Simulation summary

Task: estimate the r2SCAN+rVV10 result for a gain peak (mostly the antisymmetric deformation of CH3 bonded to N; the higher in wavenumber of 2 such) in the infrared difference spectrum (after less before, reacting groups only, field normal to the surface, 20 cm-1 line width) of the step SiMe3(NMe2) → SiMe3* + NMe2* on fully dehydroxylated α-quartz SiO₂(0001) (siloxane-terminated) (in-plane cell area of 1.4 nm²) (remark: such values missed their lab check in r2SCAN+rVV10; the product may have lower forms).
Answer: harmonic frequency 1518 cm-1

Task: estimate the GGA-PBEsol result for the band of the antisymmetric Al-O stretch of OH bonded to three Al (mixed with the bend of OH bonded to Al; motion of the slab's own bonds; 9 modes per cell) on α-Al₂O₃(0001) (hydroxylated, terminal OH: 5.1 nm⁻², bridging OH: 5.1 nm⁻²) (in-plane cell area of 1.4 nm²) (remark: such values missed their lab check in r2SCAN+rVV10).
Answer: intensity-weighted mean harmonic frequency 614 cm-1